| Formula | Space group | Method | Remark | Result |
|---|---|---|---|---|
| CaHo2S4 | Pnma | r2SCANh | 4f levels left out | theoretical minimum direct band gap 2.47 eV |
| tetragonal Ba2CuTeO6 | I4/mmm | DFT-HSE06 | - | theoretical minimum direct band gap 3.09 eV |
| monoclinic NiVSe<sub>2</sub> | P2/c, No. 13 | DFT-r2SCAN | - | theoretical minimum direct band gap 0.18 eV |
| orthorhombic Pa<sub>2</sub>Mo<sub>2</sub>O<sub>11</sub> | Cmm2, No. 35 | DFT-r2SCAN | - | theoretical minimum direct band gap 2.57 eV |
| rhombohedral CsTl<sub>2</sub>SbF<sub>6</sub> | R3, No. 146 | DFT-HSE06 | - | theoretical minimum direct band gap 5.15 eV |
| rhombohedral YAuS<sub>2</sub> | R-3m, No. 166 | DFT-HSE06 | - | theoretical minimum direct band gap 2.60 eV |
| hexagonal Sr<sub>3</sub>SnTeS<sub>7</sub> | P6<sub>3</sub>, No. 173 | r2SCANh | - | theoretical minimum direct band gap 3.57 eV; theoretical SOC-corrected band gap 3.43 eV; D<sub>calc</sub> 3.53 g cm⁻³; energy relative to competing phases 32 meV atom⁻¹ |
| monoclinic OsRe<sub>2</sub>S<sub>4</sub>Cl<sub>2</sub> | C2/m, No. 12 | DFT-PBE | - | theoretical minimum direct band gap 1.54 eV |